reaction Ru(PhEt)(chd)* → Ru(cyclo[C(CH2CH2)CHCHCHCHCH])(chd)* + H* on Ru(10-15) precovered with 5.9 NH per nm², 1.69 nm² cell, PhEt: ethylbenzene, chd: 1,3-cyclohexadiene; rev-vdW-DF2 (remark: this method missed its lab check on clean surfaces' barriers; a bond is so stretched that an adsorbate may be little more than its pieces; the layer rearranges into a higher form than its reference, and a lower one may exist; an adsorbate's ring lies on the surface, and has nearly left its metal; it may split as it lands; the search may have missed a lower arrangement of the layer); activation barrier from the adsorbed reactant: 0.90 eV
the reaction AlH(CH3)2* → Al(CH3)2* + H* on Al-terminated RuAl(100) precovered with 2.5 Me-amd per nm², 1.61 nm² cell, Me-amd: N,N'-dimethylacetamidinate; r²SCAN+rVV10//rev-vdW-DF2 (remark: the same calculation in rev-vdW-DF2 missed its lab check on clean surfaces' barriers); activation barrier from the adsorbed reactant: 1.15 eV; reverse activation barrier from the separately adsorbed products: 0.49 eV; energy of the transition state relative to the gas-phase reactant: -0.86 eV